Relaxed structures from a DFT study of Co on Ti's site at the coherent twin boundary through the cations on (111) in TiN (Fm-3m)

They can include metastable forms and reference structures, such as a clean host or a free molecule. Learned potentials proposed many of the starting structures, and made any amorphous part.

A guest at one site (CoN126Ti125, net moment 2.7 μB), relaxed in r2SCAN:
252
Lattice="8.9782 0 0 -4.4891 7.7754 0 0 0 34.3876" pbc="T T T"
Ti 1.496 0.864 1.147
Ti 5.985 3.456 1.146
Ti 1.496 6.048 1.135
Ti 4.489 0.866 1.153
Ti 7.482 0.866 1.153
Ti -0.001 3.455 1.153
Ti 2.994 3.455 1.153
Ti -1.498 6.047 1.153
Ti 4.49 6.047 1.153
N 0 1.728 2.37
N 2.993 1.728 2.37
N 5.985 1.728 2.368
N -1.496 4.32 2.368
N 1.496 4.317 2.366
N 4.489 4.32 2.368
N -2.993 6.912 2.37
N -0.002 6.913 2.366
N 2.995 6.913 2.366
Ti 0.008 0.004 3.59
Ti 2.985 0.004 3.59
Ti 1.496 2.583 3.59
Ti 4.494 2.595 3.586
Ti 7.477 2.595 3.586
Ti 0.006 5.187 3.582
Ti 2.987 5.187 3.582
Ti 5.985 5.178 3.586
Ti 1.496 7.769 3.582
N 1.496 0.864 4.826
N 4.487 0.866 4.82
N 7.484 0.866 4.82
N -0.001 3.453 4.82
N 2.994 3.453 4.82
N 5.985 3.456 4.824
N -1.499 6.048 4.82
N 1.496 6.048 4.798
N 4.492 6.048 4.82
Ti 5.985 1.732 6.038
Ti -1.5 4.318 6.038
Ti 1.496 4.344 6.017
Ti 4.493 4.318 6.038
Ti 0.021 6.899 6.017
Ti 2.971 6.899 6.017
Ti 0.013 1.72 6.058
Ti 2.98 1.72 6.058
Ti -2.993 6.927 6.058
N 5.985 0.001 7.229
N -1.487 2.586 7.237
N 1.496 2.626 7.215
N 4.479 2.586 7.237
N -2.993 5.195 7.237
N -0.001 5.183 7.229
N 2.994 5.183 7.229
N -1.467 7.758 7.215
N 4.46 7.758 7.215
Ti 4.489 0.842 8.524
Ti 7.482 0.842 8.524
Co 1.496 0.864 8.524
Ti 0.019 3.467 8.524
Ti 2.974 3.467 8.524
Ti 5.985 3.456 8.524
Ti 1.496 6.048 8.524
Ti -1.477 6.058 8.524
Ti 4.47 6.058 8.524
N 5.985 0.001 9.82
N -1.487 2.586 9.811
N 1.496 2.626 9.834
N 4.479 2.586 9.811
N -2.993 5.195 9.811
N -0.001 5.183 9.82
N 2.994 5.183 9.82
N -1.467 7.758 9.834
N 4.46 7.758 9.834
Ti 0.013 1.72 10.99
Ti 2.98 1.72 10.99
Ti 5.985 1.732 11.011
Ti -1.5 4.318 11.011
Ti 1.496 4.344 11.032
Ti 4.493 4.318 11.011
Ti -2.993 6.927 10.99
Ti 0.021 6.899 11.032
Ti 2.971 6.899 11.032
N 1.496 0.864 12.223
N 4.487 0.866 12.228
N 7.484 0.866 12.228
N -0.001 3.453 12.228
N 2.994 3.453 12.228
N 5.985 3.456 12.224
N -1.499 6.048 12.228
N 4.492 6.048 12.228
N 1.496 6.048 12.251
Ti 0.008 0.004 13.458
Ti 2.985 0.004 13.458
Ti 1.496 2.583 13.458
Ti 4.494 2.595 13.462
Ti 7.477 2.595 13.462
Ti 0.006 5.187 13.466
Ti 2.987 5.187 13.466
Ti 5.985 5.178 13.462
Ti 1.496 7.769 13.466
N 0 1.728 14.678
N 2.993 1.728 14.678
N 5.985 1.728 14.681
N -1.496 4.32 14.681
N 1.496 4.317 14.682
N 4.489 4.32 14.681
N -2.993 6.912 14.678
N -0.002 6.913 14.682
N 2.995 6.913 14.682
Ti 1.496 0.864 15.901
Ti 4.489 0.866 15.896
Ti 7.482 0.866 15.896
Ti -0.001 3.455 15.896
Ti 2.994 3.455 15.896
Ti 5.985 3.456 15.902
Ti -1.498 6.047 15.896
Ti 1.496 6.048 15.913
Ti 4.49 6.047 15.896
N -0.001 0 17.121
N 2.993 0 17.121
N 5.985 0.002 17.122
N -1.496 2.592 17.122
N 1.496 2.593 17.121
N 4.489 2.592 17.122
N -2.993 5.184 17.122
N -0.001 5.183 17.122
N 2.994 5.183 17.122
Ti 0 1.728 18.345
Ti 2.993 1.728 18.345
Ti 5.985 1.725 18.344
Ti -1.494 4.321 18.344
Ti 1.496 4.319 18.346
Ti 4.487 4.321 18.344
Ti -2.993 6.911 18.345
Ti -0.001 6.912 18.346
Ti 2.993 6.912 18.346
N 1.496 0.864 19.562
N 4.489 0.864 19.563
N 7.482 0.864 19.563
N 0 3.455 19.563
N 2.993 3.455 19.563
N 5.985 3.456 19.561
N -1.497 6.048 19.563
N 1.496 6.048 19.561
N 4.489 6.048 19.563
Ti 0 0 20.777
Ti 2.993 0 20.777
Ti 5.985 0 20.778
Ti -1.497 2.592 20.778
Ti 1.496 2.592 20.777
Ti 4.489 2.592 20.778
Ti -2.993 5.183 20.778
Ti 0 5.184 20.778
Ti 2.993 5.184 20.778
N 0 1.728 22.014
N 2.992 1.728 22.014
N 5.985 1.728 22.015
N -1.496 4.32 22.015
N 1.496 4.319 22.015
N 4.489 4.32 22.015
N -2.993 6.912 22.014
N 0 6.912 22.015
N 2.993 6.912 22.015
Ti 1.496 0.864 23.235
Ti 4.489 0.864 23.235
Ti 7.482 0.864 23.235
Ti 0 3.456 23.235
Ti 2.993 3.456 23.235
Ti 5.985 3.456 23.234
Ti -1.496 6.047 23.235
Ti 1.496 6.048 23.235
Ti 4.489 6.047 23.235
N 0 0 24.424
N 2.993 0 24.424
N 5.985 0 24.424
N -1.497 2.592 24.424
N 1.496 2.592 24.424
N 4.489 2.592 24.424
N -2.993 5.183 24.424
N 0 5.184 24.424
N 2.993 5.184 24.424
Ti 0 1.728 25.718
Ti 2.993 1.728 25.718
Ti 5.985 1.728 25.718
Ti -1.496 4.32 25.718
Ti 1.496 4.32 25.718
Ti 4.489 4.32 25.718
Ti -2.993 6.911 25.718
Ti 0 6.911 25.718
Ti 2.993 6.911 25.718
N 0 0 27.012
N 2.993 0 27.012
N 5.985 0 27.012
N -1.497 2.592 27.012
N 1.496 2.592 27.012
N 4.489 2.592 27.012
N -2.993 5.183 27.012
N 0 5.184 27.012
N 2.993 5.184 27.012
Ti 1.496 0.864 28.201
Ti 4.489 0.864 28.201
Ti 7.482 0.864 28.201
Ti 0 3.456 28.201
Ti 2.993 3.456 28.201
Ti 5.985 3.456 28.203
Ti -1.496 6.047 28.201
Ti 1.496 6.048 28.201
Ti 4.489 6.047 28.201
N 0 1.728 29.422
N 2.992 1.728 29.422
N 5.985 1.728 29.421
N -1.496 4.32 29.421
N 1.496 4.319 29.421
N 4.489 4.32 29.421
N -2.993 6.912 29.422
N 0 6.912 29.421
N 2.993 6.912 29.421
Ti 0 0 30.659
Ti 2.993 0 30.659
Ti 5.985 0 30.658
Ti -1.497 2.592 30.658
Ti 1.496 2.592 30.659
Ti 4.489 2.592 30.658
Ti -2.993 5.183 30.658
Ti 0 5.184 30.658
Ti 2.993 5.184 30.658
N 1.496 0.864 31.874
N 4.489 0.864 31.873
N 7.482 0.864 31.873
N 0 3.455 31.873
N 2.993 3.455 31.873
N 5.985 3.456 31.875
N -1.497 6.048 31.873
N 1.496 6.048 31.875
N 4.489 6.048 31.873
Ti 0 1.728 33.091
Ti 2.993 1.728 33.091
Ti 5.985 1.725 33.092
Ti -1.494 4.321 33.092
Ti 1.496 4.319 33.09
Ti 4.487 4.321 33.092
Ti -2.993 6.911 33.091
Ti -0.001 6.912 33.09
Ti 2.993 6.912 33.09
N -0.001 0 34.315
N 2.993 0 34.315
N 5.985 0.002 34.314
N -1.496 2.592 34.315
N 1.496 2.593 34.315
N 4.489 2.592 34.315
N -2.993 5.184 34.315
N -0.001 5.183 34.314
N 2.994 5.183 34.314

A guest at one site (CoN126Ti125), relaxed in r2SCAN:
252
Lattice="8.9782 0 0 -4.4891 7.7754 0 0 0 34.3876" pbc="T T T"
Ti 5.985 3.461 1.148
Ti 1.496 6.047 1.141
Ti 1.496 0.865 1.154
Ti 4.488 0.865 1.155
Ti 7.483 0.865 1.155
Ti -0.002 3.458 1.156
Ti 2.994 3.458 1.156
Ti -1.497 6.05 1.155
Ti 4.49 6.05 1.155
N 0.001 1.728 2.373
N 2.992 1.728 2.373
N 5.985 1.73 2.369
N -1.496 4.318 2.372
N 1.496 4.319 2.371
N 4.488 4.318 2.372
N -2.993 6.912 2.374
N -0.002 6.916 2.37
N 2.995 6.916 2.37
Ti 0.006 0.004 3.595
Ti 2.987 0.004 3.595
Ti 1.496 2.587 3.591
Ti 4.491 2.586 3.593
Ti 7.48 2.586 3.593
Ti 0.002 5.192 3.58
Ti 2.991 5.192 3.58
Ti 5.985 5.176 3.583
Ti 1.496 7.77 3.585
N 1.496 0.863 4.833
N 4.482 0.865 4.826
N 7.489 0.865 4.826
N 0.003 3.457 4.818
N 2.99 3.457 4.818
N 5.985 3.452 4.822
N -1.501 6.044 4.825
N 4.493 6.044 4.825
N 1.496 6.065 4.803
Ti 5.985 1.723 6.033
Ti -1.499 4.304 6.038
Ti 1.496 4.346 6.023
Ti 4.492 4.304 6.038
Ti 0.011 6.904 6.03
Ti 2.982 6.904 6.03
Ti 0.029 1.731 6.077
Ti 2.964 1.731 6.077
Ti -2.993 6.915 6.056
N -1.482 2.579 7.238
N 4.474 2.579 7.238
N 1.496 2.671 7.194
N -0.001 5.184 7.227
N 2.994 5.184 7.227
N 5.985 5.154 7.223
N -1.493 7.771 7.24
N 1.496 7.772 7.232
N 4.486 7.771 7.24
Co 1.496 0.204 8.524
Ti 4.506 0.847 8.524
Ti 7.465 0.847 8.524
Ti 5.985 3.431 8.524
Ti 0.039 3.46 8.524
Ti 2.953 3.46 8.524
Ti -1.479 6.008 8.524
Ti 1.496 6.04 8.524
Ti 4.472 6.008 8.524
N -1.482 2.579 9.81
N 4.474 2.579 9.81
N -0.001 5.184 9.821
N 2.994 5.184 9.821
N 5.985 5.154 9.824
N -1.493 7.771 9.807
N 1.496 7.772 9.815
N 4.486 7.771 9.807
N 1.496 2.671 9.854
Ti 0.029 1.731 10.97
Ti 2.964 1.731 10.97
Ti 5.985 1.723 11.015
Ti -1.499 4.304 11.01
Ti 1.496 4.346 11.024
Ti 4.492 4.304 11.01
Ti -2.993 6.915 10.992
Ti 0.011 6.904 11.018
Ti 2.982 6.904 11.018
N 1.496 0.863 12.215
N 4.482 0.865 12.222
N 7.489 0.865 12.222
N 0.003 3.457 12.23
N 2.99 3.457 12.23
N 5.985 3.452 12.226
N -1.501 6.044 12.222
N 4.493 6.044 12.222
N 1.496 6.065 12.245
Ti 0.006 0.004 13.452
Ti 2.987 0.004 13.452
Ti 1.496 2.587 13.457
Ti 4.491 2.586 13.455
Ti 7.48 2.586 13.455
Ti 0.002 5.192 13.467
Ti 2.991 5.192 13.467
Ti 5.985 5.176 13.464
Ti 1.496 7.77 13.462
N 0.001 1.728 14.675
N 2.992 1.728 14.675
N 5.985 1.73 14.679
N -1.496 4.318 14.676
N 1.496 4.319 14.676
N 4.488 4.318 14.676
N -2.993 6.912 14.674
N -0.002 6.916 14.678
N 2.995 6.916 14.678
Ti 1.496 0.865 15.894
Ti 4.488 0.865 15.892
Ti 7.483 0.865 15.892
Ti -0.002 3.458 15.892
Ti 2.994 3.458 15.892
Ti 5.985 3.461 15.899
Ti -1.497 6.05 15.893
Ti 1.496 6.047 15.906
Ti 4.49 6.05 15.893
N 0 0.001 17.119
N 2.993 0.001 17.119
N 5.985 0.003 17.119
N -1.496 2.592 17.118
N 1.496 2.593 17.117
N 4.489 2.592 17.118
N -2.993 5.186 17.119
N -0.001 5.185 17.119
N 2.994 5.185 17.119
Ti -0.001 1.73 18.343
Ti 2.993 1.73 18.343
Ti 5.985 1.728 18.342
Ti -1.494 4.32 18.341
Ti 1.496 4.321 18.344
Ti 4.487 4.32 18.341
Ti -2.993 6.911 18.342
Ti 0 6.913 18.345
Ti 2.992 6.913 18.345
N 1.496 0.864 19.559
N 4.489 0.865 19.561
N 7.482 0.865 19.561
N 0 3.457 19.561
N 2.992 3.457 19.561
N 5.985 3.458 19.559
N -1.497 6.049 19.56
N 1.496 6.049 19.559
N 4.489 6.049 19.56
Ti 0.001 0.003 20.776
Ti 2.992 0.003 20.776
Ti 5.985 0.001 20.775
Ti -1.496 2.593 20.775
Ti 1.496 2.592 20.775
Ti 4.489 2.593 20.775
Ti -2.993 5.185 20.776
Ti 0 5.185 20.776
Ti 2.993 5.185 20.776
N 0 1.73 22.013
N 2.992 1.73 22.013
N 5.985 1.729 22.014
N -1.496 4.321 22.014
N 1.496 4.321 22.014
N 4.489 4.321 22.014
N -2.993 6.913 22.013
N 0 6.913 22.013
N 2.992 6.913 22.013
Ti 1.496 0.864 23.233
Ti 4.489 0.865 23.233
Ti 7.482 0.865 23.233
Ti -0.001 3.457 23.234
Ti 2.993 3.457 23.234
Ti 5.985 3.458 23.233
Ti -1.497 6.049 23.233
Ti 1.496 6.049 23.235
Ti 4.489 6.049 23.233
N 0 0.001 24.423
N 2.993 0.001 24.423
N 5.985 0.001 24.423
N -1.497 2.593 24.423
N 1.496 2.593 24.423
N 4.489 2.593 24.423
N -2.993 5.185 24.423
N 0 5.185 24.423
N 2.993 5.185 24.423
Ti 0 1.729 25.718
Ti 2.993 1.729 25.718
Ti 5.985 1.73 25.718
Ti -1.497 4.321 25.718
Ti 1.496 4.321 25.718
Ti 4.489 4.321 25.718
Ti -2.993 6.913 25.718
Ti 0 6.913 25.718
Ti 2.993 6.913 25.718
N 0 0.001 27.012
N 2.993 0.001 27.012
N 5.985 0.001 27.012
N -1.497 2.593 27.012
N 1.496 2.593 27.012
N 4.489 2.593 27.012
N -2.993 5.185 27.012
N 0 5.185 27.012
N 2.993 5.185 27.012
Ti 1.496 0.864 28.202
Ti 4.489 0.865 28.202
Ti 7.482 0.865 28.202
Ti -0.001 3.457 28.201
Ti 2.993 3.457 28.201
Ti 5.985 3.458 28.202
Ti -1.497 6.049 28.202
Ti 1.496 6.049 28.2
Ti 4.489 6.049 28.202
N 0 1.73 29.422
N 2.992 1.73 29.422
N 5.985 1.729 29.421
N -1.496 4.321 29.422
N 1.496 4.321 29.421
N 4.489 4.321 29.422
N -2.993 6.913 29.422
N 0 6.913 29.422
N 2.992 6.913 29.422
Ti 0.001 0.003 30.659
Ti 2.992 0.003 30.659
Ti 5.985 0.001 30.66
Ti -1.496 2.593 30.66
Ti 1.496 2.592 30.66
Ti 4.489 2.593 30.66
Ti -2.993 5.185 30.659
Ti 0 5.185 30.659
Ti 2.993 5.185 30.659
N 1.496 0.864 31.876
N 4.489 0.865 31.875
N 7.482 0.865 31.875
N 0 3.457 31.874
N 2.992 3.457 31.874
N 5.985 3.458 31.876
N -1.497 6.049 31.875
N 1.496 6.049 31.876
N 4.489 6.049 31.875
Ti -0.001 1.73 33.092
Ti 2.993 1.73 33.092
Ti 5.985 1.728 33.093
Ti -1.494 4.32 33.094
Ti 1.496 4.321 33.091
Ti 4.487 4.32 33.094
Ti -2.993 6.911 33.094
Ti 0 6.913 33.091
Ti 2.992 6.913 33.091
N 0 0.001 34.317
N 2.993 0.001 34.317
N 5.985 0.003 34.316
N -1.496 2.592 34.317
N 1.496 2.593 34.318
N 4.489 2.592 34.317
N -2.993 5.186 34.316
N -0.001 5.185 34.316
N 2.994 5.185 34.316

A guest at one site (CoN126Ti125, net moment 2.4 μB), relaxed in r2SCAN:
252
Lattice="8.9782 0 0 -4.4891 7.7754 0 0 0 34.3876" pbc="T T T"
Ti -1.496 6.04 1.15
Ti 1.501 0.866 1.155
Ti 4.484 0.866 1.155
Ti 7.482 0.853 1.153
Ti 2.993 3.449 1.155
Ti -0.006 3.458 1.15
Ti 5.991 3.458 1.15
Ti 1.505 6.052 1.153
Ti 4.48 6.052 1.153
N 2.993 6.911 2.347
N 0.005 1.733 2.373
N 2.993 1.727 2.379
N 5.98 1.733 2.373
N -1.496 4.319 2.377
N 1.494 4.312 2.372
N 4.492 4.312 2.372
N -2.985 6.912 2.372
N -0.008 6.912 2.372
Ti 2.993 5.217 3.547
Ti 1.526 7.758 3.547
Ti 4.46 7.758 3.547
Ti 2.993 0.019 3.613
Ti 1.513 2.581 3.613
Ti 4.472 2.581 3.613
Ti 7.482 2.588 3.59
Ti 0.003 5.184 3.59
Ti 5.983 5.184 3.59
N 1.443 0.832 4.781
N 4.543 0.832 4.781
N 7.482 0.863 4.821
N 0.003 3.453 4.828
N 2.993 3.517 4.781
N 5.982 3.453 4.828
N 1.497 6.047 4.821
N 4.489 6.047 4.821
N -1.496 6.051 4.828
Co 2.993 1.727 5.913
Ti 2.993 6.911 6.023
Ti 0.042 1.733 6.057
Ti 5.944 1.733 6.057
Ti -1.496 4.319 6.056
Ti 1.512 4.28 6.057
Ti 4.474 4.28 6.057
Ti -2.967 6.944 6.057
Ti -0.026 6.944 6.057
N 0.004 0.002 7.23
N 5.981 0.002 7.23
N 1.478 2.602 7.242
N 4.507 2.602 7.242
N 7.482 2.58 7.223
N 0.009 5.188 7.223
N 2.993 5.178 7.23
N 5.976 5.188 7.223
N -1.496 7.753 7.243
Ti 1.51 0.871 8.509
Ti 4.476 0.871 8.509
Ti 7.482 0.856 8.517
Ti 2.993 3.439 8.509
Ti -0.018 3.465 8.542
Ti 6.003 3.465 8.542
Ti -1.496 6.026 8.543
Ti 1.502 6.05 8.517
Ti 4.483 6.05 8.517
N 0.003 0 9.818
N 5.983 0 9.818
N 1.491 2.594 9.815
N 4.494 2.594 9.815
N 7.482 2.59 9.819
N 0 5.183 9.818
N 2.993 5.18 9.818
N 5.985 5.183 9.818
N -1.496 7.768 9.815
Ti 0 1.725 10.991
Ti 2.993 1.727 11.004
Ti 5.985 1.725 10.991
Ti -1.496 4.319 11.028
Ti 1.497 4.319 10.991
Ti 4.488 4.319 10.991
Ti -2.994 6.911 10.991
Ti 0.001 6.911 10.991
Ti 2.993 6.91 11.015
N 1.495 0.862 12.223
N 4.49 0.862 12.223
N 7.482 0.864 12.223
N 0.002 3.453 12.224
N 2.993 3.456 12.223
N 5.983 3.453 12.224
N -1.496 6.049 12.224
N 1.495 6.046 12.223
N 4.49 6.046 12.223
Ti 0.003 0 13.464
Ti 5.983 0 13.464
Ti 1.493 2.593 13.462
Ti 4.493 2.593 13.462
Ti 7.482 2.585 13.467
Ti 0.005 5.185 13.467
Ti 2.993 5.179 13.464
Ti 5.98 5.185 13.467
Ti -1.496 7.77 13.463
N 0.001 1.727 14.678
N 2.993 1.727 14.673
N 5.985 1.727 14.678
N -1.496 4.319 14.674
N 1.497 4.318 14.678
N 4.489 4.318 14.678
N -2.992 6.911 14.678
N -0.001 6.911 14.678
N 2.993 6.91 14.674
Ti 1.496 0.863 15.891
Ti 4.489 0.863 15.891
Ti 7.482 0.863 15.892
Ti 0 3.455 15.894
Ti 2.993 3.455 15.891
Ti 5.985 3.455 15.894
Ti -1.496 6.047 15.894
Ti 1.496 6.046 15.892
Ti 4.49 6.046 15.892
N 2.993 0 17.118
N -1.496 2.591 17.118
N 1.497 2.59 17.118
N 4.488 2.59 17.118
N -2.992 5.182 17.118
N 0 5.182 17.118
N 2.993 5.183 17.119
N 1.497 7.774 17.119
N 4.489 7.774 17.119
Ti 0 1.727 18.344
Ti 2.993 1.727 18.344
Ti 5.985 1.727 18.344
Ti -1.496 4.319 18.344
Ti 1.496 4.319 18.344
Ti 4.489 4.319 18.344
Ti -2.993 6.911 18.344
Ti 0 6.911 18.344
Ti 2.993 6.91 18.345
N 1.496 0.863 19.56
N 4.489 0.863 19.56
N 7.482 0.863 19.56
N 0 3.455 19.56
N 2.993 3.455 19.56
N 5.986 3.455 19.56
N -1.496 6.046 19.56
N 1.496 6.046 19.56
N 4.489 6.046 19.56
Ti 2.993 0 20.774
Ti -1.496 2.591 20.774
Ti 1.497 2.59 20.774
Ti 4.488 2.59 20.774
Ti -2.993 5.183 20.774
Ti 0 5.183 20.774
Ti 2.993 5.183 20.774
Ti -4.489 7.774 20.774
Ti 1.496 7.774 20.774
N 0 1.727 22.013
N 2.993 1.727 22.014
N 5.985 1.727 22.013
N -1.496 4.319 22.013
N 1.496 4.319 22.013
N 4.489 4.319 22.013
N -2.993 6.91 22.013
N 0 6.91 22.013
N 2.993 6.91 22.013
Ti 1.496 0.863 23.234
Ti 4.489 0.863 23.234
Ti 7.482 0.863 23.233
Ti 0 3.455 23.233
Ti 2.993 3.455 23.234
Ti 5.985 3.455 23.233
Ti -1.496 6.046 23.233
Ti 1.497 6.047 23.233
Ti 4.489 6.047 23.233
N -1.496 2.591 24.423
N 1.496 2.591 24.422
N 4.489 2.591 24.422
N -2.993 5.183 24.423
N 0 5.183 24.423
N 2.993 5.183 24.423
N -1.496 7.774 24.422
N 1.497 7.774 24.423
N 4.489 7.774 24.423
Ti 0 1.727 25.717
Ti 2.993 1.727 25.717
Ti 5.985 1.727 25.717
Ti -1.496 4.319 25.718
Ti 1.496 4.318 25.717
Ti 4.489 4.318 25.717
Ti -2.992 6.911 25.717
Ti -0.001 6.911 25.717
Ti 2.993 6.911 25.718
N 0 -0.001 27.012
N 2.993 0 27.011
N 5.985 -0.001 27.012
N -1.496 2.591 27.012
N 1.497 2.591 27.011
N 4.489 2.591 27.011
N -2.993 5.183 27.012
N 0 5.183 27.012
N 2.993 5.183 27.012
Ti 1.496 0.863 28.201
Ti 4.49 0.863 28.201
Ti 7.482 0.863 28.199
Ti 0.002 3.454 28.198
Ti 2.993 3.456 28.202
Ti 5.983 3.454 28.198
Ti -1.496 6.049 28.199
Ti 1.497 6.047 28.199
Ti 4.489 6.047 28.199
N 0 1.728 29.42
N 2.993 1.727 29.42
N 5.986 1.728 29.42
N -1.496 4.319 29.421
N 1.495 4.319 29.42
N 4.49 4.319 29.42
N -2.992 6.91 29.42
N -0.001 6.91 29.42
N 2.993 6.911 29.422
Ti 0.002 0 30.657
Ti 2.993 0.001 30.66
Ti 5.983 0 30.657
Ti 1.497 2.591 30.66
Ti 4.488 2.591 30.66
Ti 7.482 2.586 30.663
Ti 0.004 5.185 30.663
Ti 2.993 5.181 30.657
Ti 5.981 5.185 30.663
N 1.495 0.862 31.875
N 4.491 0.862 31.875
N 7.482 0.864 31.874
N 0 3.455 31.872
N 2.993 3.457 31.875
N 5.985 3.455 31.872
N -1.496 6.047 31.872
N 1.496 6.047 31.874
N 4.49 6.047 31.874
Ti 0.001 1.733 33.092
Ti 2.993 1.727 33.09
Ti 5.984 1.733 33.092
Ti -1.496 4.319 33.083
Ti 1.492 4.315 33.092
Ti 4.493 4.315 33.092
Ti -2.987 6.909 33.092
Ti -0.005 6.909 33.092
Ti 2.993 6.911 33.073
N 0.002 0 34.309
N 2.993 0 34.318
N 5.984 0 34.309
N 1.496 2.591 34.318
N 4.489 2.591 34.318
N 7.482 2.59 34.315
N 0.001 5.184 34.315
N 2.993 5.181 34.309
N 5.984 5.184 34.315
